First-principles data

Task: estimate the GAM result for a sheet of AlBiSe (P2_1/m) (1L nanosheet).
Answer: ionization potential 4.14 eV

Task: estimate the DFT (PBEsol) result for AsCoO4(110) surface (Imma) (6.0-Å-thick slab).
Answer: ionization potential 5.97 eV

Task: estimate the DFT (PBEsol) result for PbSe2Sn2Te(11-20) surface (P3m1) (6.5-Å-thick slab).
Answer: ionization potential 4.39 eV

Task: estimate the BEEF-vdW result for the (100) surface of Li2BaGeO4 (I-42m) (13.4 Å film).
Answer: ionization potential 6.08 eV

Task: estimate the MS2 result for BeCl3Rb(010) surface (Cmc2_1) (13.7-Å-thick slab).
Answer: ionization potential 6.97 eV

Task: estimate the HSE03 result for monoclinic scandium oxyfluoride(010) surface (P2_1/c) (5.1-Å-thick slab).
Answer: ionization potential 4.55 eV

Task: estimate the HSE06 hybrid DFT result for ordered PbS0.75Se0.25(100) surface (Pmmn) (4.2-Å-thick slab).
Answer: ionization potential 5.16 eV

Q: What does HSE06 hybrid DFT give for BiInTe2(11-20) surface (R-3m) (4.5-Å-thick slab)?
A: The ionization potential is 4.68 eV.

Task: estimate the DFT (PBEsol) result for BiCuS2(11-20) surface (R-3m) (8.3-Å-thick slab).
Answer: ionization potential 5.03 eV

Q: What does MS0 give for BeCd2SeTe2(100) surface (I-4m2) (4.2-Å-thick slab)?
A: The ionization potential is 5.25 eV.

Q: What does HISS give for F4MgMn(001) surface (C2/c) (7.3-Å-thick slab)?
A: The ionization potential is 8.66 eV.

Task: estimate the HISS result for Cd3STe2(11-20) surface (P3m1) (11.1-Å-thick slab).
Answer: ionization potential 6.13 eV

Task: estimate the DFT (PBEsol) result for NiAs-type barium oxide(10-10) surface (P6_3/mmc) (16.2-Å-thick slab).
Answer: ionization potential 1.85 eV
In the lab, BaO (Fm-3m) shows an ionisation energy of 5 eV (photoemission threshold).

Q: What does HSE06 hybrid DFT give for PtSc6Se5(010) surface (C2/m) (5.7-Å-thick slab)?
A: The ionization potential is 3.33 eV.

Task: estimate the optB86b-vdW result for a (100) film of CsHSe (ca. 10 Å thick, in the ordered crystal's own setting, outermost Cs sites occupied by Tl).
Answer: ionization potential 4.91 eV

Q: What does HSE06 hybrid DFT give for ordered In0.8Al0.2N(010) surface (Cm) (5.1-Å-thick slab)?
A: The ionization potential is 5.59 eV.